ωB97M-V//ωB97X-D3(BJ) gives gaseous Al(MeCp)Me2 (name: dimethyl(methylcyclopentadienyl)aluminium) (remark: the ion is at best metastable) an Al 3p character of the added electron's orbital after structural rearrangement of the anion of 52 %, an Al 3s character of the added electron's orbital after structural rearrangement of the anion of 16 %, a C 2p character of the added electron's orbital after structural rearrangement of the anion of 12 %, a H 1s character of the added electron's orbital after structural rearrangement of the anion of 6 %, an excess-electron MO character beyond the occupied free-atom AO shells in the rearranged anion of 10 % and a root-mean-square (RMS) radius of the attached electron's orbital in the structurally rearranged anion of 2.5 Å.